DFT results

hydrogen-terminated silicon (100) (2×1, one hydrogen per dimer atom) compared to amorphous SiO₂ with 4.1 OH groups per square nanometer, initial uptake of HfCl4 after the inhibitor butylphosphonic acid (100 Pa; a layer with a one-molecule gap in each cell wherever it stays), at 10 Pa precursor
functional: transition-state theory on ωB97M-V//r2SCAN+rVV10 (no better than guessing on published processes)
remark: r2SCAN+rVV10 missed its lab check on sticking probabilities; first steps on ideal surfaces, not a film's selectivity; one patch of a glass that a learned potential made; the limits are for a further step that takes 1 s or no time; the slab has a lower form; this approach missed its lab check on selectivity; uptake on SiO2 may be too high
log10(uptake rate on H-terminated Si / uptake rate on SiO₂) at 150 °C (lower bound): -20.3
log10(uptake rate on H-terminated Si / uptake rate on SiO₂) at 250 °C (lower bound): -17.3
log10(uptake rate on H-terminated Si / uptake rate on SiO₂) at 350 °C (lower bound): -15.2
upper limit on the base-10 logarithm of the ratio of precursor uptake rates on hydrogen-passivated silicon versus SiO₂ at 150 °C: -13.4
upper limit on the base-10 logarithm of the ratio of precursor uptake rates on hydrogen-passivated silicon versus SiO₂ at 250 °C: -11.7
upper limit on the base-10 logarithm of the ratio of precursor uptake rates on hydrogen-passivated silicon versus SiO₂ at 350 °C: -10.5